First-principles data

Crystal, Theory, "Electrons per atom (filled shells, Dy 5d)", "Band centre from the Fermi level (filled shells, Dy 5d) [eV]"
B2 DyMg, r2SCAN, 2.5, -1.12